Computed values

TPSS gives neutral H at an interstitial site in Cu3Al in P63/mmc (24-atom cell, Al-rich) (remark: doubtful: it includes the strain energy of another functional's geometry) a formation enthalpy of 0.64 eV.
optPBE-vdW gives CdI2-type hafnium ditelluride an electronic DOS in a window of about ±0.4 eV centered on the Fermi energy of 0.257 states/eV per atom.